First-principles data

- Sc6FeCu5O13 (P-6m2, hexagonal), element: Fe: PBEsol+U+V (U and V by linear response) maximum local magnetic moment (PBEsol+U+V) 3.69 Bohr magnetons
- Mn3CuLiTe4 (Pna2_1, orthorhombic), element: Mn: PBEsol+U+V (U and V by linear response) maximum local magnetic moment (PBEsol+U+V) 4.62 Bohr magnetons
- W2MnBa4LiO12 (P3m1, trigonal), element: Mn: PBEsol+U+V (U and V by linear response) maximum local magnetic moment (PBEsol+U+V) 4.20 Bohr magnetons
- LaCu3AlTc3O12 (R-3), element: Tc: PBEsol+U+V (U and V by linear response) maximum local magnetic moment (PBEsol+U+V) 1.68 Bohr magnetons